Simulation summary

compound; space group; theory; result
NaMgCuH4; P21/m; r²SCAN; "electron effective mass at 18° from the c axis 0.44 mₑ; electron effective mass m* along a direction tilted 18° from the reciprocal axis a* 0.59 mₑ; electron mass parallel to the b-axis 0.75 mₑ"
Li₂ReF₆; P4₂/mnm, #136; r²SCAN; m_n* parallel to the (001) plane 49 mₑ
CsRbTl₂Br₄; P2/m, #10; r2SCAN+rVV10; "electron effective mass m* along a direction tilted 2° from the reciprocal axis a* 0.71 mₑ; effective electron mass m*_e (⊥ to that direction) 0.41 mₑ"
LiCoPdF₆; P4₂nm, #102; r2SCAN+U; m_n* parallel to the (001) plane 2.1 mₑ
Na₂WS₄; I-42m, #121; r2SCAN+rVV10; "m_n* parallel to the (001) plane 0.95 mₑ; electron m* (∥ c) 0.58 mₑ"
CaVSi₂O₆; C2/c, #15; r2SCAN+U; "m_e* at 19° from [10−1] 0.43 mₑ; electron mass parallel to the b-axis 0.48 mₑ; m_e* at 16° from [101] 0.51 mₑ"
Lu₂O₃; R-3c, #167; r²SCAN; "m_n* parallel to the (001) plane 0.44 mₑ; electron m* (∥ c) 0.40 mₑ"
Li₅BSe₄; Pmmn, #59; r²SCAN; "electron effective mass along [100] 0.55 mₑ; electron mass parallel to the b-axis 0.60 mₑ; electron m* (∥ c) 1.4 mₑ"
K2MnI2Br2; C2/m; r2SCAN+U+rVV10; "electron mass parallel to the b-axis 0.62 mₑ; electron effective mass m* along a direction tilted 14° from the reciprocal axis a* 12 mₑ; electron effective mass at 14° from the c axis 13 mₑ"
YVF₇; P2₁/c, #14; r2SCAN+U; effective electron mass at 9° to the a direction 32 mₑ
Fe₃TeO₈; P2, #3; r2SCAN+U; "electron effective mass at 16° from the c axis 0.60 mₑ; electron mass parallel to the b-axis 1.4 mₑ; electron effective mass m* along a direction tilted 16° from the reciprocal axis a* 1.7 mₑ"
Na₈Mn₄O₁₁; P1, #1; r2SCAN+U; "m_e* at 21° from [1−10] 5.5 mₑ; electron effective mass at 9° from the c axis 9.0 mₑ; m_e* at 30° from [110] 16 mₑ"
AuInGeS₃; Cmcm, #63; r²SCAN; "electron effective mass along [100] 0.21 mₑ; electron mass parallel to the b-axis 0.32 mₑ; electron m* (∥ c) 0.56 mₑ"
Cs₃TeF₈; I-42m, #121; r²SCAN; "m_n* parallel to the (001) plane 18 mₑ; electron m* (∥ c) 14 mₑ"
AgMgCrCl₆; P-31c, #163; r2SCAN+U; "m_n* parallel to the (001) plane 5.9 mₑ; electron m* (∥ c) 2.6 mₑ"
C₁₃H₁₉ClO₃; P-1, #2; r2SCAN+rVV10; m_e* at 10° from [101] 37 mₑ
SrZnB₂O₅; C2, #5; r²SCAN; "m_e* at 21° from [101] 0.44 mₑ; electron mass parallel to the b-axis 0.55 mₑ; m_e* at 6° from [10−1] 0.58 mₑ"
BiCrSbO₆; P4₂nm, #102; r2SCAN+U; "m_n* parallel to the (001) plane 0.48 mₑ; electron m* (∥ c) 1.5 mₑ"
PbYCuSe₃; Cmcm, #63; r²SCAN; "electron mass parallel to the b-axis 0.46 mₑ; electron effective mass along [100] 0.46 mₑ; electron m* (∥ c) 1.4 mₑ"
CsTlAg₂Br₆; R3, #146; r2SCAN+rVV10; "m_n* parallel to the (001) plane 0.37 mₑ; electron m* (∥ c) 0.96 mₑ"
CuZn(SeO3)2; P21/c; r²SCAN; "electron mass parallel to the b-axis 5.3 mₑ; electron effective mass at 7° from the normal to the ab plane 6.0 mₑ; effective electron mass at 7° to the a direction 12 mₑ"
ZnSn(SO4)2; R-3; r²SCAN; "m_n* parallel to the (001) plane 0.94 mₑ; electron m* (∥ c) 1.5 mₑ"
DyPSe4; P-1; r2SCAN+rVV10; "m_e* at 8° from [110] 0.52 mₑ; m_e* at 17° from [1−10] 0.63 mₑ; electron effective mass at 18° from the normal to the ab plane 2.3 mₑ"
Na₃Tm₂SbTe₆; C2/m, #12; r2SCAN+rVV10; "electron effective mass m* along a direction tilted 19° from the reciprocal axis a* 0.76 mₑ; electron effective mass at 19° from the c axis 1.1 mₑ; electron mass parallel to the b-axis 1.1 mₑ"